According to DFT-r2SCAN, the (001) surface plane of Hf2Ta4Rh5Ir2Sb7 [C2] (remark: may be polar) has a surface energy of 1.50 J/m^2.
According to DFT-r2SCAN, the (010) surface of NbGaSi [Fdd2] has a surface energy of 1.93 J/m^2.
According to r²SCAN+rVV10, the (100) surface plane of cristobalite-like GeSe2 [I-42d] has a surface energy of 0.49 J/m^2.
At the r²SCAN+rVV10 level, the (101) surface of BaWS4 [I41/acd] shows a surface energy of 0.26 J/m^2.
According to DFT-r2SCAN, the (01-15) surface of Pb2AlNbO6 [Fm-3m] has a surface energy of 0.95 J/m^2.
At the DFT-r2SCAN level, the (0001) surface plane of YHf6N9 [R-3] shows a surface energy of 1.05 J/m^2.
At the DFT-r2SCAN level, the (011) surface of Ta35WN18 [P1] shows a surface energy of 2.78 J/m^2.
According to DFT-r2SCAN, the (10-11) surface plane of Mg2Ni3Ga [R-3m] (no spin) has a surface energy of 1.70 J/m^2.
According to DFT-r2SCAN, the (001) surface plane of PbCu4Au3O12 [P2] has a surface energy of 0.86 J/m^2.
According to DFT-r2SCAN, the (101) surface plane of LiSr4BiTe3 [Pmmn] has a surface energy of 0.46 J/m^2.
According to r²SCAN+rVV10, the (01-12) surface plane of In6AlAs7 [R3] has a surface energy of 0.84 J/m^2.
At the DFT-r2SCAN level, the (10-10) surface plane of Sc2TaN3 [P63/mmc] shows a surface energy of 2.17 J/m^2.